First-principles data

optB88-vdW gives SrC2N2Te2 [C2/c] a m$_{e}$* of 1.05 mₑ.

DFT-LDA gives MgZnO$_{2}$ [R$\bar{3}$m, #166] a m$_{e}$* of 0.26 mₑ.

optB88-vdW predicts that Rb$_{2}$ScAgBr$_{6}$ [Fm$\bar{3}$m, #225] has a m$_{e}$* of 0.50 mₑ.

optB88-vdW predicts that HfZrO$_{4}$ (hafnium zirconate) [I4$_{1}$/a, #88] (uniaxial strain ε = +1.6% along [001]) has a m$_{e}$* of 0.89 mₑ.

DFT (PBEsol) gives BaPbTi$_{2}$O$_{6}$ [P4/mmm, #123] (in the unit cell of BaPbHf$_{2}$O$_{6}$) (remark: doubtful) a m$_{e}$* of 0.69 mₑ.

AM05 gives PbCdSe$_{2}$ [Cm, #8] (remark: doubtful) a m$_{e}$* of 0.68 mₑ.

WC predicts that LuTaO4 [Cmmm] (remark: doubtful) has a m$_{e}$* of 0.87 mₑ.

r2SCAN meta-GGA predicts that Ga$_{3}$AlO$_{6}$ [R3, #146] (+1.6% (0001) biaxial strain, out-of-plane dimension fixed) has a m$_{e}$* of 0.28 mₑ.

TPSS gives In$_{2}$GaAlO$_{6}$ [P$\bar{6}$m2, #187] a m$_{e}$* of 0.23 mₑ.

r2SCAN meta-GGA gives an ultrathin sheet of Sn$_{6}$MgZnO$_{8}$ (in-plane strain: +2%, biaxial) a m$_{e}$* of 0.62 mₑ.

mBJ gives Mg3Y2As4 [P-43m] a m$_{e}$* of 0.50 mₑ.

PBE+D3(BJ) predicts that SiC (carborundum) [P3m1, #156] (+3% (10$\bar{1}$0) biaxial strain, out-of-plane dimension fixed) has a m$_{e}$* of 0.36 mₑ. In experiments on unstrained SiC (α, P63mc), the electron mass is 0.62 m_e (weighted average over directions).

GFN1-xTB (tight binding) gives SnSi5C6 [P3m1] (-1.5% biaxial strain in the (0001) plane) a m$_{e}$* of 0.85 mₑ.

LAK predicts that TiSi$_{2}$O$_{6}$ [C2, #5] (uniaxial strain ε = -2% along [010]) (remark: doubtful) has a m$_{e}$* of 9.07 mₑ.

DFT-LDA predicts that Li$_{4}$PCl [R$\bar{3}$m, #166] (+2% (0001) biaxial strain) has a m$_{e}$* of 0.31 mₑ.

PW91 gives GeHf2O6 [C222] (+1% biaxial strain in the (100) plane) a m$_{e}$* of 0.67 mₑ.

PBE+D3(BJ) gives W2S3Te [Pmc21] (-3.6% uniaxial strain along [100], other dimensions held) (remark: doubtful) a m$_{e}$* of 0.45 mₑ.

DFT (PBE) predicts that GeSiO$_{4}$ [Cm, #8] has a m$_{e}$* of 0.65 mₑ.

DFT (PBEsol) predicts that Sr$_{2}$HfSnO$_{6}$ [P4/m, #83] (remark: doubtful) has a m$_{e}$* of 0.37 mₑ.

r2SCAN+rVV10 predicts that Mo$_{4}$S$_{4}$Se$_{3}$Te [Pm, #6] (remark: doubtful) has a m$_{e}$* of 0.60 mₑ.

r2SCAN meta-GGA predicts that GeSi$_{3}$O$_{8}$ [P2/m, #10] has a m$_{e}$* of 0.49 mₑ.

PBE+D3 predicts that NaCl-type caesium iodide has a m$_{e}$* of 0.36 mₑ. Experiment gives CsI (CsCl type, Pm-3m) an electron mass of 0.96 m_e (polaron mass).

WC gives CsKAgInCl$_{6}$ [P4/nmm, #129] a m$_{e}$* of 0.26 mₑ.

GLLB-SC predicts that an ultrathin sheet of SnSSe has a m$_{e}$* of 0.37 mₑ.

DFT (PBEsol) predicts that LaScO$_{3}$ (lanthanum scandium oxide) [P3m1, #156] has a m$_{e}$* of 1.01 mₑ.

GLLB-SC gives Y$_{2}$PF$_{3}$ [Cmmm, #65] a m$_{e}$* of 1.05 mₑ.

rev-vdW-DF2 predicts that Sc2GeSb2Se7 [P-3m1] (+1.5% biaxial strain in the (0001) plane) has a m$_{e}$* of 0.26 mₑ.

PBEsol+D3 gives CsCl-type caesium bromide (external pressure of 1 GPa) a m$_{e}$* of 0.40 mₑ.

DFT (PBEsol) predicts that ZrWO$_{5}$ [Pm, #6] (+2% (001) biaxial strain, out-of-plane dimension fixed) (remark: doubtful) has a m$_{e}$* of 0.64 mₑ.

GLLB-SC predicts that AlB3N4 [Imm2] has a m$_{e}$* of 0.66 mₑ.

SCAN predicts that zinc-blende tin monocarbide has a m$_{e}$* of 0.08 mₑ.

DFT (PBE) predicts that YScTa2O8 [P2] (+1.6% uniaxial strain along [010], other dimensions held) (remark: doubtful) has a m$_{e}$* of 1.97 mₑ.